{"compound": "ZrLi", "space_group": "P4/nmm, No. 129", "system": "(100) surface, 7.5 Å thin film", "method": "PET-OMAD-S (machine-learned potential)", "surface formation energy [J m⁻²]": 1.2}